DFT results

Al5W (space group P6322, No. 182), aluminum self-interstitial
functional: RPBE
remark: the same calculation in r2SCAN missed its lab check on diffusion in compounds
migration barrier in the basal plane: 0.22 eV
activation energy for diffusion in the basal plane (formation + migration), stoichiometric crystal at 300 °C: 4.54 eV
c-axis migration barrier: 0.08 eV
activation enthalpy for diffusion parallel to c, ΔHf + ΔHm, at stoichiometry and 300 °C: 4.41 eV

H-Si(110) surface with each top Si atom singly terminated, etch step (*Si)(*SiH)2SiH + H2O(g) → (*Si)(*SiH)SiH(OH) + *SiH2 (H2O breaking the Si-Si chain bond), lateral cell size: 1.25 nm²
functional: r2SCAN+rVV10
Si–O distance of the newly created bond at the product geometry: 1.67 Å
Si–H distance of the newly created bond at the product geometry: 1.49 Å

clean C54-type TiSi2(001) in comparison with amorphous SiO2 at a surface OH concentration of 4.1 per nm², initial uptake of Mo(C6H6)2 with no inhibitor, precursor pressure of 10 Pa
functional: transition-state theory on rev-vdW-DF2//r2SCAN+rVV10 (no better than guessing on published processes)
remark: this method missed its lab check on sticking probabilities; first steps on ideal surfaces, not a film's selectivity; one patch of a glass that a learned potential made; the limits are for a further step that takes 1 s or no time; the slab has a lower form; this approach missed its lab check on selectivity; uptake on SiO2 may be too low; uptake on TiSi2(001) may be too low
lower limit of log10 of the uptake rate on TiSi2(001) over that on SiO2 at 150 °C: -6.5
lower limit of log10 of the uptake rate on TiSi2(001) over that on SiO2 at 250 °C: -5.0
lower limit of log10 of the uptake rate on TiSi2(001) over that on SiO2 at 350 °C: -4.0
upper-bound log10 uptake-rate ratio TiSi2(001)/SiO2 at 150 °C: -3.0
upper-bound log10 uptake-rate ratio TiSi2(001)/SiO2 at 250 °C: 0.4
upper-bound log10 uptake-rate ratio TiSi2(001)/SiO2 at 350 °C: 2.7

gas-phase negative ion formation via e⁻ + TaO2Cl → TaOCl⁻ + O
functional: B2GP-PLYP-D3(BJ)//ωB97X-D3(BJ)
remark: not checked against measurements
Eth (thermochemical, 0 K): 5.26 eV